Calculated properties

formula	functional	Ti-C bond distance to the departing ligand in the reactant complex [Å]	Σ(Wiberg-Mayer bond orders) to the leaving ligand	inverse compliance constant of the breaking bond [N/m]	net charge on the dissociating ligand in the undissociated reactant from Bader analysis [e]	ΔE_elec for dissociation into unrelaxed fragments [kJ mol⁻¹]
gas-phase reaction Ti(tBu)(NMe2)3 → Ti(NMe2)3 + tBu	PBE0-D3(BJ)	2.153	0.69	159	-0.52	282